Computed values

Compound	Symmetry	Case	Functional	Shear modulus [GPa]	Elastic modulus (E) [GPa]
Ba2PI	R-3m, rhombohedral	-	r²SCAN	16	39
CaGeTe2	R-3m, rhombohedral	-	r²SCAN+rVV10	31	77
CsAsTeO6	Imma	-	r²SCAN	105	253
Mn6SiB2	Immm	-	r²SCAN	119	280
KPtBi2 intermetallic	R3m, rhombohedral	-	r²SCAN	12	32
Y3Zr2N4	P-3m1	-	r²SCAN	76	194
thorium phosphide (ThP2)	Pnma, orthorhombic	-	r²SCAN	58	147
Be2Ge2AsP3	C2, monoclinic	-	r²SCAN	68	161
SrHI	P4/nmm, tetragonal	-	r²SCAN+rVV10	15	38
Ir3Sn7 intermetallic	Im-3m, cubic	-	r²SCAN	73	185
scandium molybdenum oxide (ScMo2O6)	P42/mnm, tetragonal	-	r²SCAN	94	249
Cr3Mn3Ni16Si7	R3m	-	r²SCAN	94	242
thorium gold carbide (Th3AuC)	Cmcm, orthorhombic	-	r²SCAN	35	92
PbPr2Ge2S8	Cc	-	r²SCAN	16	43
Ga4GeSb2Se	I-42m	-	r²SCAN+rVV10	35	87
Y2SeS2	Pnma, orthorhombic	-	r²SCAN	39	100
Ba2ZnSi2O7	C2/c	-	r²SCAN	36	95
yttrium vanadium tin antimonide (YV6Sn4Sb2)	P6/mmm, hexagonal	ISPIN = 1	r²SCAN	84.8	209
YIn2Sn	P4/mmm	-	r²SCAN+rVV10	24	63
Sn3Se4	C2/m	-	r²SCAN+rVV10	17	45
SiSeS	P21/c, monoclinic	-	r²SCAN+rVV10	9	24
Zr2IrAl3 intermetallic	P63/mmc, hexagonal	-	r²SCAN	97	240
Ni7(PO4)6	P-1, triclinic	-	r²SCAN+U+rVV10	50	131
Y3Ni2Ga7	Cmmm	-	r²SCAN	55	139